First-principles data

formula, system, method, remark, NQCC C_Q for ¹⁷O [MHz]
amorphous InGaZnO4 of low density (4.75 g/cm³), "O atom (bonded to 1 In, 1 Ga and 1 Zn at 1.81 to 2.05 Å), defect-free, quenched sample 8", r2SCAN with semicore states, such values missed their lab check; a learned potential made the glass, 5.99